DFT results

(CH3)3CNH2* on Si-terminated t-MoSi2(112) by RPBE//rev-vdW-DF2 (remark: the same calculation in rev-vdW-DF2 missed its lab check) → adsorption energy ΔE_ads (exothermic negative) -0.55 eV, energy of formation from CH4(g), NH3(g) and H2(g) 2.78 eV
SiH4 adsorbed on H-terminated Si(110), with one H on each top Si atom, molecular adsorption, coverage 0.80 nm⁻² by RPBE-D3//r2SCAN+rVV10 (remark: not checked against measurements) → adsorbate binding energy Eb (more negative = stronger binding) -0.15 eV
SiMe3Cl adsorbed on bare wurtzite ZnO(10-10), molecular adsorption, coverage 0.75 nm⁻² by RPBE-D3//r2SCAN+rVV10 (remark: not checked against measurements; at best metastable, as a reacted form is lower in r2SCAN+rVV10) → adsorbate binding energy Eb (more negative = stronger binding) -0.85 eV
NH3 adsorbed on bare Ge(111), with adatoms and rest atoms (2×2), coverage 0.60 per nm², intact by rev-vdW-DF2//r2SCAN+rVV10 (remark: the same calculation in r2SCAN+rVV10 missed its lab check; a bond of the surface opens) → adsorbate binding energy Eb (more negative = stronger binding) -0.48 eV
Ti(NMe2)4 adsorbed on a free monolayer of MoS2, molecular adsorption, coverage 0.72 nm⁻² by ωB97M-V//r2SCAN+rVV10 (remark: not checked against measurements) → adsorbate binding energy Eb (more negative = stronger binding) -0.81 eV
CH3F/NiSi(010) (Ni/Si-terminated, axis convention b < a < c) by rev-vdW-DF2 (remark: this method missed its lab check) → adsorption energy ΔE_ads (exothermic negative) -0.20 eV, energy of formation from CH4(g), HF(g) and H2(g) 0.91 eV
imidazole adsorbed on hydroxylated α-Al2O3(0001), with 15.3 bridging OH per nm², molecular adsorption, coverage 0.73 nm⁻² by HSE06-D3//r2SCAN+rVV10 (remark: not checked against measurements) → adsorbate binding energy Eb (more negative = stronger binding) -0.72 eV
ClF3 adsorbed on β-Si3N4(0001) with 6.0 NH2 and 6.0 NH per nm², coverage 0.67 per nm², intact by HSE06-D3//r2SCAN+rVV10 (remark: not checked against measurements; at best metastable, as a reacted form is lower in r2SCAN+rVV10) → adsorbate binding energy Eb (more negative = stronger binding) -0.99 eV
RuCpEt(CO)2 adsorbed on amorphous SiO2 with 4.1 OH per nm², coverage 0.69 per nm², intact by rev-vdW-DF2//r2SCAN+rVV10 (remark: the same calculation in r2SCAN+rVV10 missed its lab check; one small patch, and a learned potential made the glass; the surface is metastable, as it has a lower form) → adsorbate binding energy Eb (more negative = stronger binding) -0.85 eV
WCl5/RuAl(110) adsorption system with a bare substrate, molecular adsorption, coverage 1.00 nm⁻² by vdW-DF2 (remark: the same calculation in r2SCAN+rVV10 missed its lab check; at best metastable, as a reacted form is lower in r2SCAN+rVV10) → adsorbate binding energy Eb (more negative = stronger binding) -2.61 eV
HCHO adsorbed on the fluorinated m-HfO2(-111) surface with a surface F density of 18.3 nm⁻², molecular adsorption, coverage 0.76 nm⁻² by HSE06-D3//r2SCAN+rVV10 (remark: not checked against measurements; the surface is metastable, as it has a lower form; a bond of the surface opens) → adsorbate binding energy Eb (more negative = stronger binding) -0.96 eV
EtNH2 adsorbed on bare Ru(0001), molecular adsorption, coverage 0.99 nm⁻² by rev-vdW-DF2 (remark: the same calculation in r2SCAN+rVV10 missed its lab check) → adsorbate binding energy Eb (more negative = stronger binding) -1.43 eV
NbF5 on the bare copper (111) surface, molecular adsorption, coverage 1.14 nm⁻² by rev-vdW-DF2 (remark: the same calculation in r2SCAN+rVV10 missed its lab check; counts from the monomer, though the vapour can be largely dimers) → adsorbate binding energy Eb (more negative = stronger binding) -0.29 eV
(CH3)3CNH2 surface species on an Al3Ta(110) slab with aluminum termination by rev-vdW-DF2 (remark: this method missed its lab check) → adsorption energy ΔE_ads (exothermic negative) -1.17 eV, energy of formation from CH4(g), NH3(g) and H2(g) 1.43 eV
HF* on diamond(100)-2×1 with singly H-terminated dimer atoms, molecular adsorption, coverage 0.99 nm⁻² by CCSD(T)-corrected RPA+rSE//r2SCAN+rVV10 (remark: not checked against measurements) → adsorbate binding energy Eb (more negative = stronger binding) -0.07 eV
tricarbonyl(1,3-cyclohexadiene)ruthenium adsorbed on bare Mo(110), molecular adsorption, coverage 0.89 nm⁻² by vdW-DF2 (remark: the same calculation in r2SCAN+rVV10 missed its lab check) → adsorbate binding energy Eb (more negative = stronger binding) -2.62 eV
NH3 adsorbed on the hydrogen-terminated Si0.5Ge0.5(100) surface with a (2×1) dimer reconstruction and a single H on each dimer atom, molecular adsorption, coverage 0.82 nm⁻² by ωB97M-V//r2SCAN+rVV10 (remark: not checked against measurements; one random arrangement of the alloy) → adsorbate binding energy Eb (more negative = stronger binding) -0.32 eV
CO adsorbed on Ir(111) precovered with 5.8 CO per nm², 1.03 nm² cell by r2SCAN+rVV10//rev-vdW-DF2 (remark: the same calculation in rev-vdW-DF2 missed its lab check on clean surfaces) → adsorption energy ΔE_ads (exothermic negative) -2.19 eV, adsorption energy difference from the bare surface (positive if weaker) 0.24 eV
PH3 on the bare nickel (111) surface, molecular adsorption, coverage 1.20 nm⁻² by RPBE (remark: the same calculation in r2SCAN+rVV10 missed its lab check; at best metastable, as a reacted form is lower in r2SCAN+rVV10) → adsorbate binding energy Eb (more negative = stronger binding) -0.83 eV
atomic H adsorbed on GaN(10-10), with one NH2 on each top Ga and one H on each top N, coverage of 1.01 nm⁻² by r2SCAN+rVV10 (remark: not checked against measurements; a self-trapped state could be lower; the gap nearly closes, so it's sensitive to the cell and method) → adsorbate binding energy Eb (more negative = stronger binding) -1.18 eV, Ead referenced to 0.5 H2 1.16 eV
CF2/GaAs(110) adsorption system with a bare substrate, molecular adsorption, coverage 0.74 nm⁻² by HSE06-D3//r2SCAN+rVV10 (remark: the same calculation in r2SCAN+rVV10 missed its lab check; a bond of the surface opens) → adsorbate binding energy Eb (more negative = stronger binding) -1.20 eV
MeSO3H adsorbed on bare θ-TaN(0001), ending in Ta, molecular adsorption, coverage 1.12 nm⁻² by vdW-DF2 (remark: the same calculation in r2SCAN+rVV10 missed its lab check; the surface is metastable, as it has a lower form; at best metastable, as a reacted form is lower in r2SCAN+rVV10) → adsorbate binding energy Eb (more negative = stronger binding) -0.87 eV
HfF4 over a complete fcc-hollow H adlayer on Co(0001), molecular adsorption, coverage 1.19 nm⁻² by r2SCAN+rVV10 (remark: not checked against measurements) → adsorbate binding energy Eb (more negative = stronger binding) -0.42 eV
hexafluorobutadiene adsorbed on bare Cu2O(111), molecular adsorption, coverage 0.81 nm⁻² by r2SCAN+rVV10 (remark: not checked against measurements; the surface is metastable, as it has a lower form; a bond of the surface opens) → adsorbate binding energy Eb (more negative = stronger binding) -2.43 eV
SiMe2(NMe2)2 adsorbed on 4H-SiC(0001), with one OH on each top Si atom, molecular adsorption, coverage 1.02 nm⁻² by RPBE-D3//r2SCAN+rVV10 (remark: not checked against measurements; an idealized termination) → adsorbate binding energy Eb (more negative = stronger binding) -0.55 eV
1,3-dimethylimidazol-2-ylidene adsorbed on hydroxylated anatase TiO2(001), with 4.7 terminal OH per nm², coverage 0.78 per nm², intact by r2SCAN+rVV10 (remark: not checked against measurements; the real surface's reconstruction is left out; at best metastable, as a reacted form is lower in r2SCAN+rVV10) → adsorbate binding energy Eb (more negative = stronger binding) -1.53 eV
Al(N(CH3)2)2(Me-amd) on Al/Rh-terminated RhAl(110), Me-amd: N,N'-dimethylacetamidinate by rev-vdW-DF2 (remark: this method missed its lab check) → adsorption energy ΔE_ads (exothermic negative) -2.56 eV, formation energy (reference phases: Al(s), CH4(g), NH3(g), H2(g)) 4.15 eV
CoCp(CO)2 adsorbed on bare rutile SnO2(110), coverage 0.78 per nm², intact by ωB97M-V//r2SCAN+rVV10 (remark: not checked against measurements; depends on the slab's thickness) → adsorbate binding energy Eb (more negative = stronger binding) -1.64 eV
HCl on the bare tungsten (110) surface, molecular adsorption, coverage 0.88 nm⁻² by RPA@PBEsol//r2SCAN+rVV10 (remark: not checked against measurements; at best metastable, as a reacted form is lower in r2SCAN+rVV10) → adsorbate binding energy Eb (more negative = stronger binding) -0.24 eV
NH3 on the (111) surface of rhodium precovered with 4.0 chlorine atoms per nm², cell cross-section 1.01 nm^2 by RPBE//rev-vdW-DF2 (remark: the same calculation in rev-vdW-DF2 missed its lab check on clean surfaces) → adsorption energy ΔE_ads (exothermic negative) -0.50 eV, adsorption energy difference from the bare surface (positive if weaker) 0.09 eV
HfCp2Cl2 adsorbed on TiN(111), with a full layer of NH in the places of the next N, molecular adsorption, coverage 1.08 nm⁻² by rev-vdW-DF2 (remark: not checked against measurements; an idealized termination) → adsorbate binding energy Eb (more negative = stronger binding) -0.71 eV
Ru(C6H6)(chd) adsorbed on Ru/Si-terminated CsCl-type RuSi(110), chd: 1,3-cyclohexadiene by RPBE//rev-vdW-DF2 (remark: the same calculation in rev-vdW-DF2 missed its lab check) → adsorption energy ΔE_ads (exothermic negative) 0.45 eV, formation energy relative to Ru(s), CH4(g) and H2(g) 15.78 eV